Calculated properties

Within DFT-r2SCAN, a tungsten substitutional on tantalum in half-Heusler TaRuSb (1 in 8) (remark: doubtful: the moment doesn't fit the electron count, so bands are partly filled on this k-mesh) is found to have a total spin magnetic moment of the cell of 0.778 μ_B and a highest spin moment of any atom of 0.492 μ_B.

Within SCAN, a boron substitutional on carbon (site 1 of 2) in ordered Sn₀.₂₅Si₀.₇₅C (space group R3m, no. 160) (under -0.5% of biaxial strain in the (111) plane (on the ordered crystal's own axes), 1 in 16) (remark: doubtful: the moment doesn't fit the electron count, so bands are partly filled on this k-mesh) is found to have a total spin magnetic moment of the cell of 0.717 μ_B and a highest spin moment of any atom of 0.146 μ_B.

Within DFT-PBEsol, Mn substituting for Co in ZnCo2S4 (space group I41/amd) (1 in 8) is found to have a total spin magnetic moment of the cell of 2 μ_B and a highest spin moment of any atom of 2.072 μ_B.

Within DFT (LDA), an arsenic substitutional on sulfur in ordered In₀.₅Ga₀.₅S₀.₂₅Se₀.₇₅ (space group P3m1, no. 156) (1 in 4) (remark: doubtful: the moment doesn't fit the electron count, so bands are partly filled on this k-mesh) is found to have a total spin magnetic moment of the cell of 0.543 μ_B and a highest spin moment of any atom of 0.097 μ_B.

Within DFT-PBE, Fe substituting for Si (site 2 of 2) in HfZrSi2O8 (space group I-4m2) (25% Fe) (remark: doubtful) is found to have a total spin magnetic moment of the cell of 4 μ_B and a highest spin moment of any atom of 3.037 μ_B.

Within DFT-r2SCAN, a neutral native nitrogen interstitial in ordered Ga₀.₅Al₀.₅N (space group R-3m, no. 166) (32-atom cell) is found to have a total spin magnetic moment of the cell of 1 μ_B and a highest spin moment of any atom of 0.199 μ_B.

A gold substitutional on magnesium (site 1 of 2) in Mg₂AlNbO₆ (space group R3, no. 146) (25% Au) was studied in DFT-PBEsol, where its total spin magnetic moment of the cell equals 1 μ_B and its highest spin moment of any atom equals 0.462 μ_B.

Within DFT-PBEsol, a neutral vacancy on the germanium sublattice (site 2 of 5) in ordered Si₀.₅Ge₂.₅N₄ (space group Pm, no. 6) (28-atom cell) (remark: doubtful: the moment doesn't fit the electron count, so bands are partly filled on this k-mesh) is found to have a total spin magnetic moment of the cell of 3.724 μ_B and a highest spin moment of any atom of 0.701 μ_B.

Within PBE0, a chlorine substitutional on sulfur (site 2 of 3) in 6H-ZnS (space group P6₃mc, no. 186) (16.7% Cl) (remark: doubtful) is found to have a total spin magnetic moment of the cell of 0.125 μ_B and a highest spin moment of any atom of 0.048 μ_B.

A neutral Zn vacancy (next to 1 S and 3 Se) in Cd3Zn3S4Se2 (space group P3m1) (36-atom cell) was studied in DFT-PBE (remark: doubtful: the moment doesn't fit the electron count, so bands are partly filled on this k-mesh), where its total spin magnetic moment of the cell equals 1.111 μ_B and its highest spin moment of any atom equals 0.167 μ_B.

A neutral vacancy on the magnesium sublattice (site 2 of 2) in ordered Mg₀.₄Zn₀.₆O (space group R3m, no. 160) (30-atom cell) was studied in DFT (LDA), where its total spin magnetic moment of the cell equals 1.999 μ_B and its highest spin moment of any atom equals 0.408 μ_B.

Within DFT-PBEsol, a neutral vacancy on the silicon sublattice in ordered Ge₁.₅Si₁.₅N₄ (space group R3, no. 146) (28-atom cell) is found to have a total spin magnetic moment of the cell of 4 μ_B.

Within PW91, a silicon substitutional on phosphorus (next to 1 Al and 3 In) in ordered In₀.₅Al₀.₅P (space group P3m1, no. 156) (1 in 18) (remark: doubtful) is found to have a total spin magnetic moment of the cell of 0.500 μ_B and a highest spin moment of any atom of 0.128 μ_B.

Within DFT-r2SCAN, the neutral oxygen interstitial in CsFeS₂ (space group Imm2, no. 44) (32-atom cell) is found to have a total spin magnetic moment of the cell of 0.000 μ_B and a highest spin moment of any atom of 3.265 μ_B.

A neutral vacancy on the magnesium sublattice (next to 4 Se) in ordered Mg₀.₅Cd₀.₅Se₀.₇₅Te₀.₂₅ (space group P3m1, no. 156) (32-atom cell) was studied in DFT-PBE (remark: doubtful: the moment doesn't fit the electron count, so bands are partly filled on this k-mesh), where its total spin magnetic moment of the cell equals 1.556 μ_B and its highest spin moment of any atom equals 0.217 μ_B.

Within r2SCAN+D3(BJ), Zr substituting for Sc in ScCl3 (space group R-3) (25% Zr) is found to have a total spin magnetic moment of the cell of 1 μ_B and a highest spin moment of any atom of 0.497 μ_B.

An yttrium substitutional on zirconium in tetragonal ZrO₂ (1 in 8) was studied in DFT-PBEsol (remark: doubtful: the moment doesn't fit the electron count, so bands are partly filled on this k-mesh), where its total spin magnetic moment of the cell equals 0.893 μ_B and its highest spin moment of any atom equals 0.063 μ_B.

A neutral vacancy on the cadmium sublattice (next to 3 S and 1 Se) in Cd₃S₂Se (space group P3m1, no. 156) (24-atom cell) was studied in DFT-PBE (remark: doubtful: the moment doesn't fit the electron count, so bands are partly filled on this k-mesh), where its total spin magnetic moment of the cell equals 0.953 μ_B and its highest spin moment of any atom equals 0.190 μ_B.

Within DFT-PBEsol, a gallium substitutional on tin in beta-Sn₃N₄ (1 in 12) (remark: doubtful: the cell isn't fully relaxed) is found to have a total spin magnetic moment of the cell of 0.091 μ_B and a highest spin moment of any atom of 0.013 μ_B.

A neutral vacancy on the silicon sublattice (site 1 of 4) in ordered Sn₀.₅Ge₀.₅Si₂N₄ (space group Pm, no. 6) (28-atom cell) was studied in DFT-r2SCAN, where its total spin magnetic moment of the cell equals 4 μ_B and its highest spin moment of any atom equals 0.800 μ_B.

Within DFT-r2SCAN, a phosphorus substitutional on oxygen (next to 2 Al) in YAlO₃ (space group R3, no. 146) (16.7% P) is found to have a total spin magnetic moment of the cell of 1 μ_B and a highest spin moment of any atom of 0.337 μ_B.

Within DFT-r2SCAN, a neutral vacancy on the oxygen sublattice (site 2 of 3) in ZnV₂O₆ (space group C2, no. 5) (36-atom cell) is found to have a total spin magnetic moment of the cell of 2 μ_B and a highest spin moment of any atom of 0.654 μ_B.

Sb substituting for Si (site 2 of 2) in alpha-Si3N4 (space group P31c) (1 in 12) was studied in DFT-PBEsol, where its total spin magnetic moment of the cell equals 1 μ_B and its highest spin moment of any atom equals 0.141 μ_B.

A neutral As vacancy (site 2 of 5) in In3Ga3As5Sb (space group P3m1) (48-atom cell) was studied in DFT-HSE06 (remark: doubtful: a missing or small moment may come from starting with too little spin, or none), where its total spin magnetic moment of the cell equals 0.000 μ_B and its highest spin moment of any atom equals 0.000 μ_B.

Within LDA+U, a cobalt substitutional on iron in KFeSe₂ (space group C2/c, no. 15) (1 in 8) is found to have a total spin magnetic moment of the cell of 1 μ_B and a highest spin moment of any atom of 3.558 μ_B.

Within DFT-PBEsol, an antimony substitutional on germanium in SiGe₂N₄ (space group I-42d, no. 122) (1 in 8) (remark: doubtful) is found to have a total spin magnetic moment of the cell of 0.110 μ_B and a highest spin moment of any atom of 0.020 μ_B.

Within DFT-PBEsol, In substituting for Zn (next to 3 S and 1 Se) in Zn2SSe (space group R3m) (1 in 14) is found to have a total spin magnetic moment of the cell of 0.924 μ_B and a highest spin moment of any atom of 0.228 μ_B.

A neutral indium-on-tellurium antisite defect (next to 3 In) in ordered In₀.₇₅Ga₀.₂₅Te₀.₅Se₀.₅ (space group P3m1, no. 156) (32-atom cell) was studied in PBE+D3 (remark: doubtful), where its total spin magnetic moment of the cell equals 0.001 μ_B and its highest spin moment of any atom equals 0.000 μ_B.

Within PBE+D3(BJ), a neutral vacancy on the nitrogen sublattice (site 1 of 6) in InGa₃Al₂N₆ (space group P3m1, no. 156) (36-atom cell) (remark: doubtful) is found to have a total spin magnetic moment of the cell of 0.122 μ_B and a highest spin moment of any atom of 0.025 μ_B.

A neutral vacancy on the phosphorus sublattice in Al₃PAs₂ (space group I-4m2, no. 119) (30-atom cell) was studied in B3LYP (remark: doubtful), where its total spin magnetic moment of the cell equals 0.500 μ_B and its highest spin moment of any atom equals 0.023 μ_B.

Within DFT-PBEsol, a potassium substitutional on barium in BaH₂ (space group Fm-3m, no. 225) (1 in 16) (remark: doubtful: the moment doesn't fit the electron count, so bands are partly filled on this k-mesh) is found to have a total spin magnetic moment of the cell of 0.733 μ_B and a highest spin moment of any atom of 0.011 μ_B.

Cu substituting for Zn (next to 4 Se) in CdZn3S2Se2 (space group Cm) (under +2.4% of biaxial strain in the (11-20) plane (on the ordered crystal's own axes), 1 in 12) was studied in DFT-HSE06 (remark: doubtful), where its total spin magnetic moment of the cell equals 0.500 μ_B and its highest spin moment of any atom equals 0.164 μ_B.